ωB97X-D3(BJ) gives the transition state of the gas-phase ligand exchange Rh(cod)Cp + AlCl3 → Rh(cod)Cl + AlCpCl2 (singlet path, step 1 of 2; cod: 1,5-cyclooctadiene) an Al-C internuclear distance for the bond formed in going from reactants to products of 2.02 Å and a bond order (Mayer) of the Al–C bond formed on going from reactants to products of 0.80.
ωB97X-D3(BJ) predicts that the transition state of the gas-phase ligand exchange RhCp(CO)2 + Al(CH3)3 → Rh(CH3)(CO)2 + Al(CH3)2Cp (singlet path) has an incipient Al–C bond distance of 2.50 Å and an Al–C Mayer bond order (forming bond) of 0.27.
ωB97X-D3(BJ) gives an intermediate of the gas-phase ligand exchange Ru(EtCp)2 + AlH3 → RuH(EtCp) + AlH2(EtCp) (singlet, with both the old and the new bonds) an Al-C internuclear distance for the bond formed in going from reactants to products of 2.00 Å and a bond order (Mayer) of the Al–C bond formed on going from reactants to products of 1.08.
ωB97X-D3(BJ) gives gaseous AlMe(OMe)2⁻ (doublet, anion of: dimethoxo(methyl)aluminium) (remark: the ion is at best metastable) a center-to-ligand Al-C separation of 1.989 Å, a center-to-ligand Al-O separation of 1.770 Å, a carbon–aluminum–oxygen angle of 109 degrees and an angle between two Al–O bonds of 112 degrees.
ωB97X-D3(BJ) predicts that the reactant complex of the gas-phase ligand exchange Rh(MeCp)(chd) + AlH3 → RhH(chd) + AlH2(MeCp) (singlet; chd: 1,3-cyclohexadiene) has an Al-C internuclear distance for the bond formed in going from reactants to products of 2.81 Å and a bond order (Mayer) of the Al–C bond formed on going from reactants to products of 0.18.
ωB97X-D3(BJ) gives a reaction intermediate of Al(C2H5)3 + Al(CH3)3 → Al(C2H5)2(CH3) + Al(C2H5)(CH3)2 (ligand exchange, gas phase) (singlet, with both the old and the new bonds) an internuclear distance R(Al–C) for the longer bond formed on going from reactants to products of 2.14 Å and a bond order from Mayer analysis of the longer Al–C bond formed on going from reactants to products of 0.53.
ωB97X-D3(BJ) predicts that the exchange reaction Al(CH3)2Cl(g) + Al(C2H5)3(g) → Al(C2H5)(CH3)Cl(g) + Al(C2H5)2(CH3)(g) has a d(Al–C) of the new bond in the first product of 1.94 Å, a Mayer bond order (MBO) of the newly formed Al–C bond in the first product of 1.05, a net atomic charge of Al in the first product by Hirshfeld partitioning of 0.57 e, a new Al–C bond length in the second product of 1.96 Å, a Mayer bond index for the Al-C bond formed in the second product of 1.08 and a Hirshfeld partial charge q(Al) in the second product of 0.58 e.
ωB97X-D3(BJ) predicts that the gas-phase reaction Al(CH3CH(CH3)O)(CH3)2 + B(OH)(OSiH3)2 → Al(OB(OSiH3)2)(CH3CH(CH3)O)(CH3) + CH4 (second reactant: a molecular model of boron's hydroxyl; surface modeled: silica) has an Al–C bond distance (reacting bond, first reactant) of 1.95 Å, a Mayer bond order of the first reactant's reacting aluminum–carbon bond of 1.08, an Al Hirshfeld charge (first reactant) of 0.61 e, an internuclear distance of the reacting H–O bond in the second reactant of 0.96 Å and a Mayer's bond order for the reacting hydrogen-oxygen bond in the second-listed reactant of 0.91.